Computed values

r2SCAN+U gives In₂NiGeO₆ (P3̄c1, #165) a max. atomic moment of 1.75 Bohr magnetons, a net magnetization of 0.00 T and a ferromagnetic stabilization energy relative to the lowest competing magnetic order of -1 meV per magnetic atom. r2SCAN+U predicts that ZnCr₂P₂O₈ (C2/c, #15) has a ρ_calc of 3.77 g/cm3 and a decomposition energy (negative if stable) of 95 meV/atom. r2SCAN+rVV10 gives Bi₃Sn₂Ag (P3m1, #156) an atomic volume of 32.1 Å³ per atom. r2SCAN+U gives WFeLaSrO₆ (P2₁/m, #11) a ρ_calc of 7.17 g/cm3 and a decomposition energy (negative if stable) of 57 meV/atom. r2SCAN meta-GGA predicts that CuCl2 (I41/a) has a compression modulus of 17 GPa. PBEsol+DMFT at 600 K gives cubic VSrO₃ (double counting: following, bands: pbesol, kelvin: 600) a proportion of states on the magnetic ions at the poorer edge of the DMFT band gap, defined as 0 if the gap is absent or set by a broad band of 0.00 %. G0W0@r2SCAN (with r2SCAN's spin-orbit coupling added) gives AgCdTeI (P3m1) a theoretical G0W0+SOC direct band gap of 1.90 eV and a theoretical G0W0+SOC direct–fundamental gap difference of 0.00 eV. r2SCAN meta-GGA gives HgAg₅Ti (P4mm, #99) an atomic volume of 17.7 Å³ per atom. r2SCAN meta-GGA predicts that LiMg2V3Fe2Ir4 (P-3m1) has a max. atomic moment of 2.59 Bohr magnetons, a net magnetization of 0.00 T, an absolute spin polarisation at the Fermi level of 0.00 % and a ferromagnetic stabilization energy relative to the lowest competing magnetic order of -37 meV per magnetic atom. r2SCAN meta-GGA gives GaZnMn₆Nb₄ (P3̄m1, #164) a theoretical bandgap of 0.00 eV. r2SCAN meta-GGA gives IrPbO₄ (P1, #1) a G of 61 GPa and a Young's modulus of elasticity of 151 GPa. r2SCAN+U predicts that MnSr₃O₅ (P2₁/m, #11) has a max. atomic moment of 2.59 Bohr magnetons, a net magnetization of 0.00 T and a ferromagnetic stabilization energy relative to the lowest competing magnetic order of -16 meV per magnetic atom. r2SCAN meta-GGA gives the (0001) surface of Ta6Ni7Sn7 (R3) (no spin) a surface formation energy of 1.90 J/m². r2SCAN meta-GGA gives Sc2HfSi (I41) an atomic volume of 20.8 Å³ per atom. r2SCAN+rVV10 predicts that WIrAu₂Se₆ (P3, #143) has a ρ_calc of 9.02 g/cm3, a decomposition energy (negative if stable) of 126 meV/atom, an E_coh of 4.22 eV atom⁻¹ and an electronic DOS g(EF) of 0.38 per eV per atom. r2SCAN meta-GGA predicts that Ga2N (P2221) has a ΔHf of -0.40 eV atom⁻¹. r2SCAN meta-GGA predicts that RuSiO4 (P21) has an atomic volume of 11.3 Å³ per atom. r2SCAN meta-GGA predicts that Rh₂BaSiS₆ (P1, #1) has an atomic volume of 21.9 Å³ per atom. r2SCAN+U gives MgLaBaF₇ (P2₁/c, #14) (non-spin-polarized) a ΔHf of -4.19 eV atom⁻¹. r2SCAN meta-GGA predicts that InCu₅O₄ (P1̄, #2) has a ρ_calc of 6.41 g/cm3, a decomposition energy (negative if stable) of 85 meV/atom, an E_coh of 4.09 eV atom⁻¹ and an electronic DOS g(EF) of 0.13 per eV per atom. r2SCAN meta-GGA predicts that Al₃SrB (P4/mmm, #123) has a ΔHf of -0.07 eV atom⁻¹. r2SCAN meta-GGA gives GaSc₂N₃ (P3̄m1, #164) an atomic volume of 10.7 Å³ per atom. r2SCAN meta-GGA gives the (012) surface of RbLi(NO3)2 (P212121) a surface formation energy of 0.20 J/m². r2SCAN meta-GGA predicts that ZnSr₄O₅ (P3̄m1, #164) has a ρ_calc of 4.68 g/cm3, a decomposition energy (negative if stable) of 129 meV/atom and an E_coh of 4.87 eV atom⁻¹. r2SCAN+rVV10 gives PtSiSb₂ (C2/c, #15) a ρ_calc of 8.81 g/cm3, a decomposition energy (negative if stable) of 24 meV/atom, an E_coh of 4.51 eV atom⁻¹ and an electronic DOS g(EF) of 0.04 per eV per atom. HSE06 hybrid DFT gives spinel zinc thiochromite (Fd3̄m, #227) a theoretical minimum direct band gap of 1.81 eV. PBEsol+DMFT at 600 K with no U on the anions, paramagnetic gives copper(II) orthoarsenate (Cu₃(AsO₄)₂) (P1̄, #2) (double counting: following, bands: pbesol, kelvin: 600) a max. long-lived local moment mz (DMFT, PM phase) of 0.81 Bohr magnetons and a maximum DMFT instantaneous local moment √⟨m_z²⟩ of 0.92 Bohr magnetons. r2SCAN+rVV10 predicts that ZnRuF7 (Cmmm) has an atomic volume of 12.3 Å³ per atom. r2SCAN+rVV10 gives PbMgCd4O2(OH)6F4 (Pm) a compression modulus of 98 GPa. r2SCAN+rVV10 gives GaHgTeI₃ (P1, #1) a compression modulus of 11 GPa. r2SCAN+rVV10 predicts that BiAl₂Sb (Pna2₁, #33) has an atomic volume of 30.4 Å³ per atom. r2SCAN meta-GGA gives In₃Pd₁₁Co₂S₂ (I4/mmm, #139) (remark: the magnetic order is undecided) a max. atomic moment of 1.46 Bohr magnetons, a net magnetization of 0.00 T, an absolute spin polarisation at the Fermi level of 0.00 % and a ferromagnetic stabilization energy relative to the lowest competing magnetic order of 0.0 meV per magnetic atom.